Within LAK on r²SCAN geometries, an O atom (bonded to 2 In and 1 Ga; to 2 In, 1 Ga and 1 Zn without the defect; 3.46 Å from the defect) at interstitial H (charge +1; as a hydroxyl; nearest metals Zn at 2.6 Å, Zn at 2.6 Å, Zn at 2.7 Å, In at 2.9 Å and Ga at 3.1 Å) in a-InGaZnO4 cooled at a rate of 270 × 10¹² K/s (remark: such values missed their lab check; a learned potential made the glass) is found to have an oxygen-17 quadrupolar coupling C_Q of 2.83 MHz.